zircon-type TaBO4 was studied in r2SCAN, where its Ta root mean square displacement (1D RMSD) at 298 K equals 0.042 angstrom, its B root mean square displacement (1D RMSD) at 298 K equals 0.056 angstrom and its O root mean square displacement (1D RMSD) at 298 K equals 0.061 angstrom. K2S5 (P212121, No. 19) was studied in r²SCAN+rVV10 and r²SCAN, where its vibrational frequency with the highest IR intensity equals 480 1/cm, its band strength A of the most intense IR absorption equals 73.3 km/mol, its sum of IR intensities equals 593 km/mol and its max. polar LO freq. equals 502 1/cm. Within r²SCAN+U+rVV10, CdCl2-type CoCl2 is found to have a Co–Cl nearest-neighbor distance of 2.45 angstrom. Within r2SCAN, zinc-blende BePo (absolute temperature 300 K) is found to have a phonon frequency below which 50% of the heat is carried for a grain size of 100 nm of 69 1/cm and a phonon frequency below which 90% of the heat is carried for a grain size of 100 nm of 100 1/cm.